Calculated properties

CaSn₂S₅ (Pmmn) by rVV10 -> effective mass of electrons 0.25 m_0